When W at the Σ11 (113) symmetric tilt grain boundary about [1-10] in bcc Mo (one solute atom per 0.99 nm²) is calculated with r2SCAN meta-GGA (remark: this method missed its lab check), the segregation energy from a substitutional site in bulk Mo (negative if bound) (most stable site) is 0.01 eV.